When an F atom (bonded to S, and to Si of the surface) of intact adsorbed SF6 on clean β-Si3N4(0001) surface (areal coverage of 0.67 per square nanometer) is calculated with r²SCAN+rVV10 (remark: the surface is metastable, as it has a lower form; at best metastable, as a reacted form is lower), the d(F–S) is 1.72 Å, the adsorbate–substrate bond distance d(F–Si) is 1.92 Å and the perpendicular height above the outermost heavy atom of the adsorbate-free substrate is 1.1 Å.